1. diamond(111) otherwise covered with H, reaction BH2* → BH* + H* (decomposition of an adsorbed fragment; the group's H moves to a surface C atom that is two bonds from its site) at two neighbouring top atoms (C-BH2 and bare C), 0.88 nm² surface cell: r2SCAN+rVV10 H-C distance at the transition state (a bond that the reaction forms) 1.48 Å, B-H distance at the transition state (a bond that the reaction breaks) 1.46 Å, lower bound on the transition state's imaginary frequency 1484 cm-1